{"compound": "SrCN2", "space_group": "#58", "method": "r2SCAN+rVV10", "formation enthalpy [eV/atom]": -1.01, "measured": "SrCN2 (phase not stated): formation enthalpy = -72.5 kcal/mol, or -0.786 eV/atom (298 K)"}
{"compound": "nickel manganese nitride NiMn5N5", "space_group": "#129", "method": "r2SCAN", "density [g/cc]": 6.47, "signed distance to the hull of all other phases (positive above) [meV/atom]": 33, "cohesive energy (E_coh) [eV/atom]": 4.57, "D(EF) [per eV per atom]": 0.37}
{"compound": "CaHfGe2S6", "space_group": "#146", "method": "HSE06", "calculated minimum vertical gap between the valence and conduction bands [eV]": 2.32}
{"compound": "ordered Hf0.5Ti0.5O2", "space_group": "#141", "method": "r2SCAN", "G [GPa]": 49, "tensile modulus [GPa]": 137}
{"compound": "V2I5Br", "space_group": "Pmmn", "method": "r2SCAN+rVV10", "formation enthalpy [eV/atom]": -0.76}
{"compound": "lanthanum magnesium silicide La6Mg23Si", "space_group": "#225", "system": "(100) surface plane", "method": "r2SCAN", "E_surf [J/m²]": 0.86}
{"compound": "sodium sulfide Na2S3", "space_group": "#62", "method": "r2SCAN+rVV10", "calculated electronic band gap [eV]": 1.26}
{"compound": "ordered Ge0.5Si0.5", "space_group": "#166", "system": "temperature: 300", "method": "HSE06", "c-axis lattice thermal conductivity at 300 K from the Boltzmann transport equation with HSE06 [W/m·K]": 83.68, "κL enhancement of the isotopically pure crystal over natural abundance at 300 K in HSE06 [%]": 17.8}
{"compound": "lithium silicide Li5Si3", "space_group": "#166", "system": "spin-orbit: if heavy", "method": "isotropic Eliashberg theory in r2SCAN", "isotropic Eliashberg Tc (r2SCAN, SOC-corrected where applicable) [K]": 1.3}
{"compound": "AgGaSnSiP4", "space_group": "#82", "method": "r2SCAN", "density [g/cc]": 4.35, "signed distance to the hull of all other phases (positive above) [meV/atom]": 24, "cohesive energy (E_coh) [eV/atom]": 3.61}
{"compound": "silver magnesium indium sulfide Ag3Mg2In3S8", "space_group": "#166", "system": "(01-12) surface plane", "method": "r2SCAN", "E_surf [J/m²]": 0.39}
{"compound": "palladium tin oxide Pd3SnO8", "space_group": "#10", "system": "temperature: 300", "method": "r2SCAN", "lattice thermal conductivity along [001] at 300 K obtained by solving the BTE with r2SCAN force constants [W/m·K]": 31.93}
{"compound": "sodium cadmium chloride Na6CdCl8", "space_group": "#225", "method": "r2SCAN", "formation enthalpy [eV/atom]": -1.96}
{"compound": "Mn5H2F8", "space_group": "#12", "method": "r2SCAN+U", "formation enthalpy [eV/atom]": -2.33}
{"compound": "magnesium iridium silicide Mg2Ir3Si", "space_group": "#194", "system": "(10-13) surface plane", "method": "r2SCAN", "E_surf [J/m²]": 1.74}
{"compound": "Al6N5", "space_group": "P3m1", "method": "r2SCAN", "polarization contrast in reflectance at 555 nm [points]": 23}